Computed values

Ca2SnBiO6 in R3, neutral Bi-on-Ca antisite (site 1 of 2), 30-atom cell
functional: DFT-HSE06
density of states within about 0.4 eV of the Fermi level: 0.033 states/eV per atom

Te2As2Se in R-3m
functional: PBEsol+D3(BJ)
remark: doubtful: it includes the strain energy of another functional's geometry
energy of formation: 0.0 eV per atom

scheelite-type CaWO4, substitutional Rh impurity at the W site, 12.5% Rh
functional: DFT-HSE06
remark: doubtful
calculated widest gap near the Fermi level: 1.767 eV
calculated gap between filled and empty levels: 1.767 eV
net spin moment of the cell: 1 μB
largest spin moment on one atom: 0.398 μB

La2Pd4Pt2Ga in C2/m
functional: DFT (LDA)
remark: doubtful: it includes the strain energy of another functional's geometry
energy of mixing from La2Pt6Ga and La2Pd6Ga in the C2/m structure: -10.38 meV/atom

ZrTa2 in P63/mmc, Hf substituting for Ta (6-fold site), 1 in 24
functional: DFT-r2SCAN
density of states within about 0.4 eV of the Fermi level: 1.452 states/eV per atom

Pd5Ag, (010) thin film, about 12 Å thick, with Ni for the outermost Pd
functional: DFT-HSE06
net moment: 0.4 μB per atom

NbMoS2Se2 in Pm, substitutional P impurity at the Se site (site 4 of 4), 1 in 8
functional: HSE06+D3(BJ)
density of states within about 0.4 eV of the Fermi level: 0.255 states/eV per atom

Sr2Cu in I4/mmm, (110) surface, 8.0 Å film
functional: mBEEF
remark: doubtful: it includes the strain energy of another functional's geometry
surface energy: 0.4 J/m²

SnSe in P21/m, nanosheet, 4 layers
functional: DFT-r2SCAN
remark: doubtful: the cells may differ in a second way, such as a distortion that only some of them made, so their differences needn't come from the stated change
mean electron mass: 0.16 electron masses

PtNb2S6 in C2/m
functional: OFR2
calculated band gap: 0.0 eV

Mn7As2P2 in Amm2
functional: PET-OMat-S (machine-learned potential)
shear modulus (Hill average): 59.85 GPa
Young's modulus (Hill average): 155.2 GPa
highest zone-centre vibration of the computed cell: 428.0 cm⁻¹
energy of mixing from Mn7P4 and Mn7As4 in the P-6m2 structure: 35.92 meV/atom
Poisson's ratio (Hill average): 0.297
longitudinal speed of sound in a polycrystal: 5.461 km/s

(11-20)-oriented Y2ZnGa3 surface in P3m1, 8.7 Å film
functional: WC
work function: 3.8 eV